First-principles data

With r2SCAN meta-GGA, we obtain for trigonal Ag1 Ir2 Ru3 (space group P3m1, trigonal) a resistivity from phonons at 300 K (in the basal plane) of 12.70 μΩ cm, a resistivity from phonons at 300 K (along c) of 31.60 μΩ cm, an electron-phonon coupling constant λ of 0.662 and an electrons' mean free path at 300 K of 4.284 nm. Calculations on SrAgPt2Sn (space group I-4m2) with r2SCAN meta-GGA yield a resistivity from phonons at 300 K (in the basal plane) of 17.91 μΩ cm, a resistivity from phonons at 300 K (along c) of 18.69 μΩ cm, an electron-phonon coupling constant λ of 0.419 and an electrons' mean free path at 300 K of 8.366 nm. With DFT (PBEsol), we obtain for LaNiZn4 (space group P-6m2) a resistivity from phonons at 300 K (in the basal plane) of 35.35 μΩ cm, a resistivity from phonons at 300 K (along c) of 25.12 μΩ cm, an electron-phonon coupling constant λ of 0.540 and an electrons' mean free path at 300 K of 4.599 nm. Calculations on rhombohedral In1 N1 Y2 (space group R3̄m, rhombohedral) with r2SCAN meta-GGA yield a resistivity from phonons at 300 K (in the basal plane) of 30.64 μΩ cm, a resistivity from phonons at 300 K (along c) of 72.48 μΩ cm, an electron-phonon coupling constant λ of 0.508 and an electrons' mean free path at 300 K of 4.320 nm. Calculations on hexagonal N2 Ta1 V1 (space group P6̄, hexagonal) with DFT (PBEsol) (remark: doubtful) yield a resistivity from phonons at 300 K (in the basal plane) of 35.05 μΩ cm, a resistivity from phonons at 300 K (along c) of 59.30 μΩ cm, an electron-phonon coupling constant λ of 0.236 and an electrons' mean free path at 300 K of 10.58 nm. Calculations on tetragonal C1 Ca1 Cu1 N1 (space group P4/nmm, tetragonal) with r2SCAN meta-GGA yield a resistivity from phonons at 300 K (in the basal plane) of 35.06 μΩ cm, a resistivity from phonons at 300 K (along c) of 49.12 μΩ cm, an electron-phonon coupling constant λ of 0.652 and an electrons' mean free path at 300 K of 3.627 nm. Calculations on CuTiGe (space group I4/mmm) with r2SCAN meta-GGA yield a resistivity from phonons at 300 K (in the basal plane) of 11.79 μΩ cm, a resistivity from phonons at 300 K (along c) of 16.90 μΩ cm, an electron-phonon coupling constant λ of 0.158 and an electrons' mean free path at 300 K of 13.81 nm. With r2SCAN meta-GGA, we obtain for tetragonal C2 N2 Ta1 Ti3 (space group I4/mmm, tetragonal) a resistivity from phonons at 300 K (in the basal plane) of 20.67 μΩ cm, a resistivity from phonons at 300 K (along c) of 20.85 μΩ cm, an electron-phonon coupling constant λ of 0.676 and an electrons' mean free path at 300 K of 4.424 nm. Calculations on trigonal Ca1 Mg1 Pd2 Si2 (space group P3̄m1, trigonal) (at the lattice parameters of CaMgPd₂Ga₂) with r2SCAN meta-GGA yield a resistivity from phonons at 300 K (in the basal plane) of 14.67 μΩ cm, a resistivity from phonons at 300 K (along c) of 82.67 μΩ cm, an electron-phonon coupling constant λ of 0.547 and an electrons' mean free path at 300 K of 7.224 nm. Calculations on tetragonal Al2 Hf1 Mg1 (space group P4/mmm, tetragonal) (at the lattice parameters of HfZnAl₂) with DFT (PBEsol) yield a resistivity from phonons at 300 K (in the basal plane) of 5.568 μΩ cm, a resistivity from phonons at 300 K (along c) of 5.326 μΩ cm, an electron-phonon coupling constant λ of 0.141 and an electrons' mean free path at 300 K of 28.04 nm. With DFT (PBEsol), we obtain for hexagonal Hf1 N3 Zr2 (space group P6̄m2, hexagonal) (at the lattice parameters of HfNb₂N₃) a resistivity from phonons at 300 K (in the basal plane) of 18.53 μΩ cm, a resistivity from phonons at 300 K (along c) of 7.339 μΩ cm, an electron-phonon coupling constant λ of 0.354 and an electrons' mean free path at 300 K of 9.958 nm. Calculations on Si4C3Ge (space group P-43m) (-3% biaxial strain in the (001) plane) with r2SCAN meta-GGA (remark: doubtful) yield a resistivity from phonons at 300 K (in the basal plane) of 35.00 μΩ cm, a resistivity from phonons at 300 K (along c) of 40.10 μΩ cm, an electron-phonon coupling constant λ of 0.200 and an electrons' mean free path at 300 K of 16.85 nm.